DFT results

With r2SCAN+rVV10, we obtain for trigonal Ba$_2$N$_2$O$_{12}$Si$_6$Sr (space group P3) (remark: doubtful: it includes the strain energy of another functional's geometry) a mixing energy relative to Ba$_3$Si$_6$N$_2$O$_{12}$ and Sr$_3$Si$_6$N$_2$O$_{12}$ in the P-3 structure of 1.986 meV/atom.